compound, symmetry, system, method, remark, result
Ga2Al2NP3, Cm, "(010) surface, 9.1 Å film", TASK, -, VBM depth below vacuum 5.6 eV
(111) intermetallic Mg3Ga surface, Pm-3m, t_film = 5.0 Å, r2SCAN, -, WF 4.0 eV
intermetallic Sc4RuPd3, P4/mmm, "Ni_Ru center, substitution level 1/4", vdW-DF2, doubtful: it includes the strain energy of another functional's geometry, substitution energy E_sub 0.5 eV
lithium indium lead oxide LiInPb2O6, R3, "neutral In_Pb center (site 2 of 2), 30-atom host supercell, chemical potentials taken from the elemental phases", PBEsol, -, formation enthalpy 0.0 eV
CCl7NSc5, Cm, pair in the middle configuration, HISS, -, density of states within about 0.4 eV of the Fermi energy 0.111 states/eV per atom
FLuO3Se, P21/m, "Br_O center (3-fold site), substitution level 1/12", r2SCAN+D3(BJ)-ATM, -, net spin magnetisation per cell 1 Bohr magnetons
titanium tungsten carbide Ti2W2C3, C2/m, "(010) surface, t_film = 7.6 Å", HSE06, doubtful: it includes the strain energy of another functional's geometry, E_surf 3.6 J m⁻²
calcium vanadium germanide CaVGe3, P63/mmc, "(10-10) surface, t_film = 21.3 Å", r2SCAN+D3(BJ)-ATM, -, E_surf 1.1 J m⁻²
intermetallic V4Cr4Mo, Cm, -, SevenNet-l3i5 (machine-learned potential), -, enthalpy of formation -0.1 eV atom⁻¹
ordered Hf0.5Ti0.5B2, I-4m2, -, PBEsol, -, polycrystalline shear modulus in the Voigt-Reuss-Hill approximation 257.2 GPa; Hill-averaged Young's modulus 582.8 GPa; elastic constant C11 536.6 GPa; elastic constant C12 134.0 GPa; elastic constant C13 97.16 GPa; elastic constant C33 655.8 GPa
Se2Te4W3, P3m1, "As_Se center (site 2 of 2), substitution level 1/8", MACE-MPA-0 (machine-learned potential), doubtful: it includes the strain energy of another functional's geometry, substitution energy E_sub 1.2 eV
Cu5AuSn2, Amm2, -, BLYP, -, density of states within about 0.4 eV of the Fermi energy 0.266 states/eV per atom